[HSE06+BSE] KLiSeO₄ [Imm2]: binding energy of the first direct exciton = 2.483 eV, BSE refractive index at 589 nm = 1.584
[SevenNet-l3i5 (machine-learned potential)] MnYBaS4 [P2_1/m], neutral antisite Mn on the Y sublattice, 28-atom host supercell, chemical potentials taken from the elemental phases: defect formation energy = 4.6 eV
[DFT-PBEsol] Ca2CuO3 [Immm], La substituting for Ca, 1 in 10: substitution energy = -1.0 eV
[MACE-MPA-0 (machine-learned potential)] Ta₂MoMn [P4/mmm], (110) surface plane, slab thickness = 6.6 Å: γ_surf = 2.6 J m⁻²
[DFT (r2SCAN)] Mg₂NiCu [Fm3̄m], (110) surface plane, slab thickness = 8.7 Å: vacuum work function = 3.9 eV
[DFT (r2SCAN)] Ti₂CrRh [P4/mmm], (110) surface plane, slab thickness = 4.2 Å: vacuum work function = 4.1 eV
[DFT (r2SCAN)] Ti₄CuNi [P4/mmm]: cell parameter a = 2.960 Å, lattice parameter c = 10.17 Å, ρ_calc = 5.849 g/cm^3, average nearest-neighbor distance = 2.644 Å, average distance from Cu to its 8 nearest neighbors = 2.690 Å
[MACE-MPA-0 (machine-learned potential)] Mn₆Rh₅Pd [Cmmm]: incompressibility = 183 GPa
[vdW-DF2] purple plague (AuAl₂) [Fm3̄m], Cd_{Al} center, 1 out of 16 (remark: doubtful: it includes the strain energy of another functional's geometry): substitution energy = 0.8 eV
[HISS] B2PAs [I-42d], (110) surface, 6.6 Å film: calculated Eg (direct) = 2.244 eV
[DFT (r2SCAN)] ScBiO₃ [P1̄], neutral Sc_{Bi} center, cell size N_atoms = 30 (remark: doubtful: the cells may differ in a second way, such as a distortion that only some of them made, so their differences needn't come from the stated change): mean radial shift ⟨Δr⟩ of the defect's first neighbours (negative if inward) = -0.165 Å, maximum host-atom displacement = 0.536 Å
[DFT-PBEsol] Mg₃ZnIn [C2/m], (100) surface plane, slab thickness = 10.0 Å: D(E) averaged from about 0.2 eV below to about 0.2 eV above EF = 0.381 states/eV per atom
[r²SCAN+SOC] MgVN₂ [R3̄m], (112̄0) surface plane, slab thickness = 5.8 Å: vacuum work function = 3.3 eV
[mBEEF] In2AlAs3 [P-3m1], neutral As vacancy (next to 6 In), 24-atom cell (remark: doubtful): D(E) averaged from about 0.4 eV below to about 0.4 eV above EF = 0.337 states/eV per atom
[DFT (LDA)] HgZn₂S₃, (11-20) film, thickness ≈ 8 Å, indices referred to the ordered cell, Se substituted for the outermost S: conduction band minimum below the vacuum level = 4.3 eV
[EAM (force field)] Au4Ag3 [Immm], (010) surface, 10.2 Å film: γ_surf = 1.0 J m⁻²
[hybrid DFT (HSE06)] MgSc₃In₂ [P4/mmm], (110) surface plane, slab thickness = 10.0 Å (remark: doubtful: it includes the strain energy of another functional's geometry): γ_surf = 1.1 J m⁻²
[hybrid DFT (HSE06)] Sr₂ZnPAs [Cmc2₁], (110) surface plane, slab thickness = 12.2 Å: calculated energy gap = 1.3 eV
[DFT-PBEsol] Cu2Al2Se3Te [C2], Bi substituting for Se (site 2 of 2), 1 in 12: calculated largest eigenvalue gap in the neighborhood of the Fermi level = 0.545 eV, calculated electronic gap between occupied and empty levels = 0.000 eV
[r²SCAN+SOC] Y5Zn2Bi [I4/mcm], Li substituting for Zn, 1 in 8 (remark: doubtful: it includes the strain energy of another functional's geometry): substitution energy = 1.4 eV
[DFT (r2SCAN)] Hf₂ZrN₂ [R3m], (112̄0) surface plane, slab thickness = 8.0 Å: average nearest-neighbor distance = 2.124 Å, film thickness (nucleus to nucleus) = 6.449 Å, shortest interatomic distance = 2.010 Å
[HSE06+D3(BJ)] In₃Ga₅Se₆S₂ [P3m1], neutral Liᵢ center, 48-atom supercell, elemental reference states (remark: doubtful: it includes the strain energy of another functional's geometry): defect formation energy = -0.4 eV
[hybrid DFT (HSE06)] La5Pb3Se [P63/mcm], neutral Xe interstitial, 36-atom cell: D(E) averaged from about 0.4 eV below to about 0.4 eV above EF = 0.550 states/eV per atom
[HISS] Cs2ThI6 [P-3m1], (0001) surface, 13.7 Å film: ionisation energy = 6.9 eV